{"compound": "orthorhombic Ca2OSe", "space_group": "Pmmm", "method": "DFT (r2SCAN)", "formation energy per atom [eV atom⁻¹]": -2.71}
{"compound": "orthorhombic Cu2AuGe", "space_group": "Pmma", "method": "DFT (r2SCAN)", "formation energy per atom [eV atom⁻¹]": 0.01}
{"compound": "tetragonal InNbF8", "space_group": "P4/mmm", "method": "r²SCAN+rVV10", "calculated min. direct gap [eV]": 3.06}
{"compound": "Ti4CoC2", "space_group": "Cmcm", "method": "DFT (r2SCAN)", "volume [Å^3/atom]": 12.3}
{"compound": "triclinic HgZn2In4Se9", "space_group": "P1", "method": "a photovoltaic cell's simulation (drift-diffusion, with HSE06's gap and AMSET on r²SCAN's bands)", "solar-to-electric conversion efficiency [%]": 18.2, "fill factor (FF) under sunlight [%]": 79, "short-circuit photocurrent normalised to incident solar power [mA/W]": 255, "open-circuit photovoltage under sunlight [V]": 0.90}
{"compound": "tetragonal TaMo4C", "space_group": "I4/mmm", "method": "DFT (r2SCAN)", "formation energy per atom [eV atom⁻¹]": -0.24}
{"compound": "rhombohedral BaBiPdNbO6", "space_group": "R3", "method": "hybrid DFT (HSE06)", "formation energy per atom [eV atom⁻¹]": -1.89}
{"compound": "orthorhombic Cr3GaC(011)", "space_group": "Cmcm", "method": "DFT (r2SCAN)", "γ_surf [J/m2]": 2.05}
{"compound": "monoclinic KSr2Be2(BC4O12)(CO3)2", "space_group": "C2", "method": "DFT (r2SCAN)", "formation energy per atom [eV atom⁻¹]": -2.09}
{"compound": "orthorhombic TiMoF8", "space_group": "Cmmm", "method": "r²SCAN+U+rVV10", "net magnetization [μB per atom]": 0.00}
{"compound": "Te2S3", "space_group": "P1", "method": "r²SCAN+rVV10", "volume [Å^3/atom]": 29.8}
{"compound": "MgRu3Sb3", "space_group": "P2/m", "method": "r²SCAN+rVV10", "volume [Å^3/atom]": 17.9}
{"compound": "tetragonal MnPdBe", "space_group": "P4/mmm", "method": "DFT (r2SCAN)", "formation energy per atom [eV atom⁻¹]": -0.35}
{"compound": "orthorhombic Y3MnFe2C6", "space_group": "Amm2", "method": "DFT (r2SCAN)", "maximum magnetic moment on an individual atom [Bohr magnetons]": 2.52, "volume magnetization μ_0M [T]": 0.48, "magnitude of the spin polarisation P at the Fermi energy [%]": 19, "FM stabilisation energy against the most favourable competing order [meV per magnetic atom]": 28}
{"compound": "monoclinic Cu3NiO6", "space_group": "C2", "method": "r²SCAN+U", "mass per unit volume [g cm⁻³]": 5.79}
{"compound": "tetragonal CsCuGeS4", "space_group": "P4_2/mnm", "method": "DFT (r2SCAN)", "shear modulus [GPa]": 5, "E [GPa]": 12}
{"compound": "hexagonal Hf3TiN5", "space_group": "P6_3/mmc", "method": "DFT (r2SCAN)", "net magnetization [μB per atom]": 0.00}
{"compound": "orthorhombic LaCuO3", "space_group": "Pnma", "method": "r²SCAN+U", "maximum magnetic moment on an individual atom [Bohr magnetons]": 0.80, "volume magnetization μ_0M [T]": 0.00, "FM stabilisation energy against the most favourable competing order [meV per magnetic atom]": -185}
{"compound": "monoclinic P2Se3", "space_group": "P2_1/c", "method": "diffusion Monte Carlo on cohesion (with LDA's fixed nodes)", "DMC atomization energy per atom [eV atom⁻¹]": 2.93}
{"compound": "trigonal Cu2Mo2Te5", "space_group": "P312", "method": "r²SCAN+rVV10", "volume [Å^3/atom]": 23.9}
{"compound": "triclinic W3O8", "space_group": "P-1", "method": "r²SCAN+U", "calculated min. direct gap [eV]": 1.16}
{"compound": "tetragonal TaNb4Ni4P4(521)", "space_group": "I4/m", "system": "non-spin-polarized", "method": "DFT (r2SCAN)", "E_vac − E_F [eV]": 4.23}
{"compound": "orthorhombic CuSc2O3(TeO3)", "space_group": "Pca2_1", "method": "r²SCAN+rVV10", "net magnetization [μB per atom]": 0.00}
{"compound": "PdAs2O6", "space_group": "P-31m", "method": "DFT (r2SCAN)", "K_0 [GPa]": 167}